At the LDA level, ordered WS1.25Se0.75 in P3m1 (ε_biax = -2% in the (0001) plane) shows a me* of 0.52 m₀.